Calculated properties

| crystal | symmetry | theory | remark | result | expt. |
|---|---|---|---|---|---|
| covellite CuS | P63/mmc | B3LYP | the same as without the splitting, since it is a metal in B3LYP | maximum Gamma-point phonon wavenumber with the LO-TO correction 475 cm-1 | - |
| rock-salt NaF | Fm-3m | RPBE | - | maximum Gamma-point phonon wavenumber with the LO-TO correction 371 cm-1; LO phonon frequency at Γ 371 cm-1 | zone-centre LO phonon = 420 cm⁻¹ (rock salt) |
| URu2Si2 | I4/mmm | MS2 | the same as without the splitting, since it is a metal in MS2 | maximum Gamma-point phonon wavenumber with the LO-TO correction 463 cm-1 | - |
| monoclinic Ga2S3 | Cc | GGA-PBEsol | - | maximum Gamma-point phonon wavenumber with the LO-TO correction 419 cm-1 | Ga2S3 (γ, F-43m): zone-centre LO phonon = 10.8 THz (298 K, infrared reflectivity) |
| cubic tricopper nitride | - | LDA | the same as without the splitting, since it is a metal in LDA | maximum Gamma-point phonon wavenumber with the LO-TO correction 703 cm-1 | - |
| carbon | Fd-3m | optB88-vdW | the same as without the splitting, since it has no polar mode | maximum Gamma-point phonon wavenumber with the LO-TO correction 1288 cm-1 | zone-centre LO phonon = 39.9 THz, or 1330 cm⁻¹ (diamond, 300 K, TO and LO degenerate at zone centre, Raman spectroscopy) |
| rock-salt potassium fluoride | - | B3LYP | - | maximum Gamma-point phonon wavenumber with the LO-TO correction 312 cm-1; LO phonon frequency at Γ 312 cm-1 | zone-centre LO phonon = 326 cm⁻¹ (cubic) |
| K2NiF4-type distrontium titanate | - | B3LYP | - | maximum Gamma-point phonon wavenumber with the LO-TO correction 704 cm-1 | - |
| Ti2InC MAX phase | - | BLYP | the same as without the splitting, since it is a metal in BLYP | maximum Gamma-point phonon wavenumber with the LO-TO correction 583 cm-1 | - |
| Ta2AlC MAX phase | P63/mmc | LAK | the same as without the splitting, since it is a metal in LAK | maximum Gamma-point phonon wavenumber with the LO-TO correction 667 cm-1 | - |
| alpha-molybdic anhydride | Pnma | BLYP | it relaxed far from the starting structure | maximum Gamma-point phonon wavenumber with the LO-TO correction 1004 cm-1 | - |
| potassium lead chloride | P21/c | r²SCAN+rVV10, harmonic | it relaxed far from the starting structure | maximum Gamma-point phonon wavenumber with the LO-TO correction 231 cm-1 | - |
| rock-salt BaO | Fm-3m | BLYP | - | maximum Gamma-point phonon wavenumber with the LO-TO correction 377 cm-1; LO phonon frequency at Γ 377 cm-1 | zone-centre LO phonon = 440 cm⁻¹ |
| orthorhombic palladium diselenide | - | RPBE | it relaxed far from the starting structure | maximum Gamma-point phonon wavenumber with the LO-TO correction 250 cm-1 | - |
| Nb2CAs MAX phase | P63/mmc | revPBE+D3 | the same as without the splitting, since it is a metal in revPBE+D3 | maximum Gamma-point phonon wavenumber with the LO-TO correction 644 cm-1 | - |
| zinc-blende copper monochloride | F-43m | PBE0 | - | maximum Gamma-point phonon wavenumber with the LO-TO correction 197 cm-1; LO phonon frequency at Γ 197 cm-1 | zone-centre LO phonon = 202 cm⁻¹ (γ) |